{"compound": "the reaction CCCCC* → CCCC* + C* on Al-terminated Al3Ti(110)", "method": "r²SCAN+rVV10//rev-vdW-DF2", "remark": "the same calculation in rev-vdW-DF2 missed its lab check", "barrier height from the adsorbed reactant to the transition state [eV]": 1.19}
{"compound": "reaction Ti(CH3CH(CH2)CH3)CpCl2* → Ti(CH3C(CH2)CH3)CpCl2* + H* on Al-terminated γ-TiAl(110)", "method": "r²SCAN+rVV10//rev-vdW-DF2", "remark": "the same calculation in rev-vdW-DF2 missed its lab check; the energy of spin polarization is rev-vdW-DF2's; the barrier may be too low, as DFT didn't follow the whole path; the barrier may be far too high, as the path may not begin at the reactant's lowest pose; the slab's lower magnetic state isn't used", "barrier height from the adsorbed reactant to the transition state [eV]": 1.05}